First-principles data

* Rh$_7$Mg$_4$As$_6$ (No. 229), Cu$_{\mathrm{Mg}}$, 1 out of 8: DFT (PBEsol) near-Fermi-level density of states (DOS, window half-width ≈ 0.4 eV) 0.348 states/eV per atom